hexagonal La<sub>2</sub>O<sub>3</sub>, defect pair of yttrium incorporated on the lanthanum sublattice and nitrogen incorporated on the oxygen sublattice, charge 0, spin 1/2, on the O site with 6 La at a mean 2.73 Å, about Cs symmetry, nucleus: La with 6 O at 2.36 to 2.76 Å and 1 N at 2.77 Å, 2.77 Å from the atom with the most spin, mean of 2 alike
functional: DFT-HSE06
remark: the isotropic part lacks core polarization
eigenvalue of the ¹³⁹La hyperfine interaction tensor with the smallest absolute value: -0.81 MHz
¹³⁹La A-tensor principal component (intermediate in magnitude): 0.82 MHz
largest-magnitude principal value of the ¹³⁹La hyperfine tensor: 33.6 MHz